Computed values

Calculations on RbVBr3 (P63/mmc) with DFT-PBEsol yield a ΔEf of -1.33 eV per atom.
With DFT-HSE06, we obtain for Co₃AuSn₂ (P3̄m1, trigonal) a calculated band-gap energy of 0.00 eV.
Calculations on Si_Sb (site 2 of 2) in La₄Sb₃Bi (I4/mmm, tetragonal) (sublattice concentration 1/12) with DFT-HSE06 yield a density of states N(E) averaged over approximately EF ± 0.4 eV of 0.244 states/eV per atom.
With DFT-PBEsol, we obtain for Mn_As (site 3 of 4) in ZnAs₂ (zinc diarsenide) (P2₁/c, monoclinic) (sublattice concentration 1/16) a total magnetization of the cell of 4 μB and a largest atomic spin magnetic moment of 3.478 μB.
With DFT-r2SCAN, we obtain for Ir₂CuAl₄(0001) (R3̄m, rhombohedral) (d_slab = 13.3 Å) (remark: doubtful: the k-mesh, or the interpolation on it, may be too coarse) a density of states N(E) averaged over approximately EF ± 0.2 eV of 0.209 states/eV per atom.
Calculations on NbRuC (P4/nmm, tetragonal) with GAM yield an average volume per atom of 12.2 Å³ per atom.
Calculations on Sc₂CuGa₃ (P3m1, trigonal) with HISS yield a density of states N(E) averaged over approximately EF ± 0.2 eV of 0.150 states/eV per atom.
With DFT-PBEsol, we obtain for Ti₄Ru₂NiAl₉ (P4mm, tetragonal) a density of states N(E) averaged over approximately EF ± 0.4 eV of 0.687 states/eV per atom.
Calculations on LaSc₃Zn₄ (P4/mmm, tetragonal) with DFT-r2SCAN yield a density of states N(E) averaged over approximately EF ± 0.4 eV of 0.834 states/eV per atom.
Calculations on MgZn3Se2TeS (Cm) with DFT-PBEsol (remark: doubtful) yield a mean electronic dielectric constant ε∞ of 6.895 and an isotropically averaged refractive index n(λ → ∞) of 2.626.
With DFT-PBEsol, we obtain for Zr5C4 (R-3m) a ΔEf of -0.85 eV per atom.
Calculations on Naᵢ[0] in NaBiHf₂O₆ (Imm2, orthorhombic) (30-atom cell, μi = μi(pure element)) with DFT-r2SCAN yield a formation energy of 1.50 eV.
With DFT (LDA), we obtain for a neutral Zr-on-Mg antisite in MgZrPdZn (F-43m) (32-atom cell, from the pure elements) (remark: doubtful: it includes the strain energy of another functional's geometry) a formation energy of 0.45 eV.
Calculations on Sb_Si in CaZnSi₂O₆ clinopyroxene (sublattice concentration 1/8) with vdW-DF yield a calculated E_LUMO − E_HOMO of 0.429 eV.
Calculations on the (001) surface of KGeTe3 (P-1) (6.5 Å film) with DFT-r2SCAN yield a surface energy of 0.25 J m⁻².
With DFT-PBEsol, we obtain for Zr₃C₂(112̄0) (R3̄m, rhombohedral) (d_slab = 5.0 Å) a work function Φ of 3.20 eV.
Calculations on Ni₆BSn₂(111) (Fm3̄m, cubic) (d_slab = 8.7 Å) with r²SCAN+rVV10 yield a density of states N(E) averaged over approximately EF ± 0.2 eV of 0.598 states/eV per atom.
With DFT-PBEsol, we obtain for Co₃Ge₂ (C2/m, monoclinic) an average volume per atom of 12.4 Å³ per atom.
With AM05, we obtain for Cd_Al (site 4 of 4) in ordered Ga₀.₁₂₅Al₀.₈₇₅As (Amm2, orthorhombic) (sublattice concentration 1/21) (remark: doubtful: it includes the strain energy of another functional's geometry) a ΔE_sub of 1.44 eV.
Calculations on Mg₃Y₃IrZn₂ (P6̄2m, hexagonal) with mTASK yield a density of states N(E) averaged over approximately EF ± 0.2 eV of 0.872 states/eV per atom.
Calculations on a neutral Al vacancy (site 1 of 2) in MnFeRh4Al2 (P4/mmm) (32-atom cell) with DFT-PBEsol yield a density of states N(E) averaged over approximately EF ± 0.4 eV of 0.533 states/eV per atom, a degree of spin polarisation around EF of 52.90 %, a total magnetization of the cell of 33.27 μB and a largest atomic spin magnetic moment of 3.392 μB.
With LDA (VWN), we obtain for V_Au[0] (site 2 of 5) in Mg₂Au₉ (P1̄, triclinic) (simulation box of 33 atoms) a density of states N(E) averaged over approximately EF ± 0.4 eV of 0.281 states/eV per atom.
Calculations on Ba₂Sr₂HfSnS₈ (Pm, monoclinic) with DFT-PBEsol yield an average volume per atom of 27.6 Å³ per atom.
With DFT-r2SCAN, we obtain for the (010) surface of Y4AlCl5 (C2/m) (5.6 Å film) an average nearest-neighbor distance of 2.737 Å, an extent of the slab's atomic coordinates along the surface normal of 4.171 Å and a shortest nearest-neighbor distance of 2.661 Å.